{"formula": "missing O atom with F added, near the boundary of amorphous HfO2 on amorphous SiO2", "case": "5.5 Å from interface 1 on the amorphous SiO2 side", "xc": "hybrid DFT (HSE06)", "remark": "one site in one model; not checked against measurements", "passivation reaction energy (negative if exothermic) exchanging atoms with F2 molecules (Fermi level at mid-gap of amorphous HfO2) [eV]": -3.49, "passivation reaction energy (negative if exothermic) from HF, releasing 1/2 H2 (Fermi level at mid-gap of amorphous HfO2) [eV]": -0.58}